Simulation summary

We ran HSE06 on r2SCAN geometries on an O atom (bonded to 1 In and 2 Ga; 3.64 Å from the defect) at interstitial H (charge +1; as a hydroxyl; nearest metals Zn at 2.6 Å, In at 2.6 Å, In at 2.8 Å, Zn at 2.8 Å and Ga at 3.0 Å) in amorphous In-Ga-Zn oxide (In:Ga:Zn = 1:1:2) (remark: such values missed their lab check; a learned potential made the glass) and found that its ¹⁷O C_Q is 5.11 MHz.
We ran binary-encounter-Bethe (BEB) theory on Hartree-Fock orbitals with an ωB97M-V threshold on gaseous Ga(NMe2) (name: (dimethylamido)gallium) (remark: not checked against measurements) and found that its peak electron-impact total ionization cross section (TICS) is 11.4 Å² and its position of the maximum in the electron ionisation cross-section is 72 eV.
We ran scalar-relativistic PBE0 on an isolated pair of neutral C and V atoms (lowest electronic state found, relative to the separate atoms) (remark: not checked against measurements) and found that its energy relative to the separated atoms at R = 0.8 Å is 55.62 eV, its energy relative to the separated atoms at R = 0.9 Å is 29.88 eV, its energy relative to the separated atoms at R = 1 Å is 14.89 eV, its energy relative to the separated atoms at R = 1.1 Å is 6.360 eV, its energy relative to the separated atoms at R = 1.2 Å is 1.445 eV and its energy relative to the separated atoms at R = 1.3 Å is -1.348 eV.
We ran transition-state theory on optB88-vdW//r2SCAN+rVV10 on the reaction Mo(cht)(CO)3 → Mo(cht)(CO)3* (between the inhibitors; Mo(cht)(CO)3 = tricarbonyl(cycloheptatriene)molybdenum) at a full inhibitor layer of 3-hexyne (bound by hexyne → C6H9* + ½ H2; 3.4 per nm²), less one molecule per cell, on bare tungsten(110) (1.48 nm² supercell, gas pressure 10 Pa) (remark: not checked against measurements; from a constrained structure, not a true saddle; the top may be a constrained point on the way into the layer; with estimated vibrations) and found that its log10 of the net turnover frequency in s⁻¹ at 150 °C, neglecting competing reactions is 0.0, its log10 of the net turnover frequency in s⁻¹ at 250 °C, neglecting competing reactions is -0.9 and its log10 of the net turnover frequency in s⁻¹ at 350 °C, neglecting competing reactions is -1.5.
We ran detailed balance with unit sticking on optB88-vdW//rev-vdW-DF2 on CH3F adsorbed on the Al-terminated Al3Ti(110) surface (remark: the same calculation in rev-vdW-DF2 missed its lab check on binding energies) and found that its log10(k_des/s⁻¹) at 200 °C is 12.0, its log10(k_des/s⁻¹) at 300 °C is 12.3 and its log10(k_des/s⁻¹) at 400 °C is 12.5.
When the first intermediate in the aqueous cleavage of the Ge-N bond of Ge(OH)3-NH2 (a cluster model of the oxidised surface of a nitride of Ge) by OH⁻ (3 further explicit waters, etchant at 1 mol/L, associative path; at this point: adduct) is calculated with B3LYP-D4/C-PCM, the d(Ge–N) for the bond to the leaving group is 1.862 Å.
We ran HSE06-D3(BJ)//r2SCAN+rVV10 on the reaction Ni* + 2 Cl* + NH3(g) → NiCl2(NH3)(g) at the added Ni atom (originally bonded to 4 Cl) on NiCl2(10-14) with one added NiCl2 unit (in-plane supercell area: 1.44 nm2) (remark: not checked against measurements) and found that its total reaction energy per atom removed is 0.19 eV.
We ran ωB97M-V//ωB97X-D3(BJ) on the gas-phase dissociation Mg(OH)(OiPr)⁺ → Mg(OH) + OiPr⁺ (rearranged) (remark: not checked against measurements) and found that its dissociation energy at 0 K is 0.80 eV.
We ran LAK on r2SCAN geometries on an O atom (bonded to 3 In; 3.49 Å from the defect) at interstitial H (charge +1; as a hydroxyl; nearest metals Ga at 2.4 Å, In at 2.6 Å, In at 2.6 Å, In at 2.9 Å and In at 3.2 Å) in In-Ga-O in the amorphous phase (In:Ga at. ratio 1:1) (remark: such values missed their lab check; a learned potential made the glass) and found that its ¹⁷O C_Q is 4.20 MHz.
When the aqueous equilibrium [Si(OH)4] + C3H6O3 ⇌ [Si(C3H5O3)(OH)3] + H2O (ligand, in any protonation state: L-lactate) is calculated with LC-ωPBE-D3(BJ)/SMD//B3LYP-D4 with no outer waters (remark: not checked against measurements, and ωB97M-V/SMD's mean absolute error on binding constants is 8.1 log units), the log Keq at 25 °C is -2.5.
When a Zn atom (bonded to 4 O; 3.08 Å from the defect) at an O vacancy (charge +2; the missing O was bonded to 3 Ga; nearest metals Ga at 1.7 Å, Ga at 1.9 Å, Zn at 3.1 Å, Zn at 3.3 Å and Ga at 3.4 Å) in In-Ga-Zn oxide (amorphous, 1:3:2 metal atomic ratio) is calculated with HSE06 on r2SCAN geometries (remark: such values missed their lab check; a learned potential made the glass; includes a lasting rearrangement of the glass), the ⁶⁷Zn quadrupolar coupling constant C_Q is 24.6 MHz.
We ran r²SCAN on the L12 Al3Sc(111) / 3 atomic planes of Ta-terminated rock-salt TaN(111) / L12 Al3Sc(111) junction (listed from the bottom up, matched at 4:13:4 surface cells, strained by up to 2.1%, each crystal's close-packed rows turned from the last one's by 14° then 14°, the two leads aligned) (remark: an idealized interface) and found that its interlayer separation d (TaN/upper Al3Sc) is 2.41 Å, its shortest N-Al contact at the top Al3Sc-on-TaN interface is 3.58 Å, its shortest N-Sc contact at the top Al3Sc-on-TaN interface is 3.77 Å, its shortest Ta-Al contact at the top Al3Sc-on-TaN interface is 2.65 Å and its shortest Ta-Sc contact at the top Al3Sc-on-TaN interface is 2.84 Å.